DFT results

Q: What does MACE-MPA-0 (machine-learned potential) give for Sr3NiAg in C2/m?
A: The G_VRH is 9.56 GPa, the Hill-averaged Young's modulus is 24.06 GPa, the Poisson's ratio (Voigt–Reuss–Hill average) is 0.259, the polycrystalline P-wave velocity is 2.706 km s⁻¹, the polycrystalline shear wave velocity is 1.543 km s⁻¹ and the ΘD (elastic) is 155.3 K.

Q: What does PBEsol give for a neutral vacant O site (Va_O) (site 1 of 5) in monoclinic ErAgW2O8 in C2/m (24 atoms per supercell)?
A: The maximum host-atom displacement Δr_max is 1.156 Å.

Q: What does rev-vdW-DF2 give for a Cl-for-N substitution (Cl_N) (site 2 of 7) in monoclinic HfZr5TiN7 in Cm (site fraction 1/21)?
A: The DOS near EF (about ±0.4 eV) is 0.357 states/eV per atom.

Task: estimate the HSE06 result for cubic MgYHgTl in F-43m.
Answer: computed energy gap 0.00 eV

Task: estimate the r²SCAN result for hexagonal Ti7Ni3 in P63mc.
Answer: DOS near EF (about ±0.4 eV) 1.221 states/eV per atom

Q: What does HSE06 give for the (10-11) surface plane of trigonal Ba2SeH2 in P-3m1 (6.9-Å-thick slab)?
A: The computed energy gap is 2.84 eV.

Q: What does PET-MAD-S 1.6 (machine-learned potential) give for a P-for-As substitution (P_As) in tetragonal Sc4AsSe3 in I4/mmm (site fraction 1/4)?
A: The energy of substitution is -0.23 eV.

Q: What does r²SCAN give for the (11-20) surface plane of rhombohedral SrLaAsS in R3m (8.6-Å-thick slab)?
A: The VBM depth below vacuum is 3.77 eV.